Computed values

1. monoclinic Ge2Bi2SeTe4 [Cm, no. 8]: DFT-PBE (remark: doubtful: it includes the strain energy of another functional's geometry) E_form -0.11 eV atom⁻¹
2. orthorhombic Ta3NbC4 [Cmmm, no. 65]: rSCAN DOS within ~0.4 eV of EF 0.311 states/eV per atom